DFT results

We ran r2SCAN on La2Rh4In3 (No. 64) and found that its ΔE_f is -0.74 eV per atom.

We ran r2SCAN on WRuRhIr (Pmmm) and found that its average QTAIM atomic volume of W is 12.7 Å^3, its average QTAIM atomic volume of Ru is 13.8 Å^3, its average QTAIM atomic volume of Rh is 14.0 Å^3 and its average QTAIM atomic volume of Ir is 16.2 Å^3.

When Ti2RuCu (P4/mmm) is calculated with r2SCAN, the real part of the dielectric function at 633 nm is 3.5 and the imaginary part of the dielectric function at 633 nm is 21.

When Bi4MgTe7 (P-3m1) is calculated with r2SCAN+rVV10, the effective mass of conduction electrons within the a–b plane is 0.18 m₀ and the electron mass parallel to the c-axis is 2.7 m₀.

We ran r2SCAN on Mg6HgCd2 (No. 189) and found that its unscreened Drude plasma frequency ħω_p is 5.51 eV, its lowest of the three principal unscreened plasma energies is 5.30 eV, its position of the lowest plasmon resonance is 10.15 eV, its quasi-static Q_LSPR (−ε_1/ε_2) at 633 nm is 1.5, its solar absorptivity of the opaque material is 18 % and its light transmittance τ_v of a 10 nm layer is 16 %.

We ran r2SCAN+U on TaVMoO6 (No. 163) and found that its electron occupation of the 2p subshell per oxygen atom is 4.9 and its mean energy of the filled oxygen 2p states measured from the Fermi level is -4.41 eV.

When CuScSe2 (P21/c) is calculated with r2SCAN, the volume per atom is 20.8 Å3/atom.

When CuHPO3·2H2O (No. 14) is calculated with r2SCAN+rVV10, the m_h at 9° to the (001) plane normal is 10 m₀ and the hole mass 9° off the a-axis is 26 m₀.

When TlHgScF6 (No. 149) is calculated with r2SCAN, the d_NN(Sc–F) is 2.03 Å, the d_NN(Hg–F) is 2.31 Å and the d_NN(Tl–F) is 2.79 Å.

When Ba3YB24 (No. 123) is calculated with r2SCAN, the average QTAIM atomic volume of Ba is 21.6 Å^3, the average QTAIM atomic volume of Y is 15.6 Å^3 and the average QTAIM atomic volume of B is 9.2 Å^3.

When CaPt7Sb2P2 (No. 139) is calculated with r2SCAN, the Ca 3d PDOS at E_F (states/eV/Ca atom) is 0.34, the Pt 5d PDOS at E_F (states/eV/Pt atom) is 0.26, the Sb 5s PDOS at E_F (states/eV/Sb atom) is 0.078, the Sb 5p PDOS at E_F (states/eV/Sb atom) is 0.46 and the P 3p PDOS at E_F (states/eV/P atom) is 0.46.

We ran r2SCAN on Y2IrPt3Ga4 (No. 115) and found that its absorption cross section per unit volume of a small sphere in water from 400 to 700 nm is 21 μm²/μm³ and its absorption cross section per unit volume of a small sphere in water from 700 to 1350 nm is 5.6 μm²/μm³.